{"compound": "Ir_i in amorphous GeO₂", "system": "in charge state +1, E_F = (E_VBM + E_CBM)/2, averaged over the most favourable site per cell", "method": "r²SCAN", "remark": "not checked against measurements; a learned potential made the glass", "heat of solution relative to bulk Ir [eV]": 2.77, "dissolution energy with respect to a free Ir atom [eV]": -4.34}
{"compound": "amorphous Sc₂O₃ network", "system": "one Ar atom, guest in the most stable position of one cell, its centre 2.08 Å from the nearest atom of the empty glass, nearest guest–host pair Ar–O at 2.66 Å", "method": "rev-vdW-DF2 on r2SCAN+rVV10 geometries", "remark": "not checked against measurements; a learned potential made the glass; bonds of the glass change", "insertion energy (from the gas phase, negative when bound) [eV]": 1.23}
{"compound": "gold dialuminide", "space_group": "Fm-3m", "system": "potassium on the gold site (KAu)", "method": "optB86b-vdW on r2SCAN geometries", "remark": "not checked against measurements", "defect formation energy of dissolved K, chemical potentials fixed by bulk K and bulk Au [eV]": 5.17}
{"compound": "RuTi", "space_group": "Pm-3m", "system": "hafnium on the ruthenium site (HfRu)", "method": "r²SCAN", "remark": "not checked against measurements; may not be converged with the cell's size", "defect formation energy of dissolved Hf, chemical potentials fixed by bulk Hf and bulk Ru [eV]": 3.06}